[PET-OMat-S (machine-learned potential)] Al₆Eu₂SrGe₆ in P3̄1m, no. 162: heat of formation = -0.42 eV/atom
[DFT-LDA] Co₁₂LaB₆ in R3̄m, no. 166 (remark: doubtful: it includes the strain energy of another functional's geometry): heat of formation = -0.44 eV/atom
[SCAN] Au₂NaAs in Cmcm, no. 63 (remark: doubtful: it includes the strain energy of another functional's geometry): heat of formation = -0.38 eV/atom
[DFT (PBEsol)] SnCuCl₃ in Pm, no. 6: heat of formation = -0.78 eV/atom
[RPA@r2SCAN] ZrCaN₂ in R3̄m, no. 166: heat of formation = -1.65 eV/atom
[DFT (PBEsol)] AuPd2SnBi in P3m1: heat of formation = -0.01 eV/atom
[r2SCAN meta-GGA] Al₃Ni₄Ta in P4/mmm, no. 123: heat of formation = -0.55 eV/atom
[MACE-MPA-0 (machine-learned potential)] Nb₂La₂O₇ in C2/m, no. 12: heat of formation = -3.01 eV/atom
[MACE-MPA-0 (machine-learned potential)] ordered PbZr₀.₅Ti₀.₅O₃ in Pmm2, no. 25 (remark: doubtful: it relaxed to a cell whose proportions differ from the given one's by over 8%): heat of formation = -2.52 eV/atom
[rVV10] C₆H₂B₂Cl₂O₄ in P1̄, no. 2: heat of formation = -0.86 eV/atom
[vdW-DF2] AgKO₂ in C2/c, no. 15: heat of formation = -0.94 eV/atom
[AM05] In₃Cu₄Ag in P3m1, no. 156 (remark: doubtful: it includes the strain energy of another functional's geometry): heat of formation = 0.22 eV/atom
[DFT (PBEsol)] GaB₂N₂P in P3m1, no. 156: heat of formation = -0.40 eV/atom
[HSE06 hybrid DFT] BiScPb₂O₆ in Fm3̄m, no. 225: heat of formation = -1.59 eV/atom
[r2SCAN+rVV10] Al₃PSeS₂ in Cm, no. 8: heat of formation = -0.73 eV/atom
[DFT-LDA] La4CoBi2 in P21/m (remark: doubtful: it includes the strain energy of another functional's geometry): heat of formation = -0.62 eV/atom